{"compound": "CsRbH2Br3Cl", "space_group": "C2", "method": "AM05", "remark": "doubtful: it includes the strain energy of another functional's geometry", "mixing enthalpy with respect to I422 CsRbH2Cl4 and I422 CsRbH2Br4 [meV per atom]": 1.617}
{"compound": "CsRbH2Br2Cl2", "space_group": "C2", "method": "RPA@r2SCAN", "mixing enthalpy with respect to I422 CsRbH2Cl4 and I422 CsRbH2Br4 [meV per atom]": -12.03}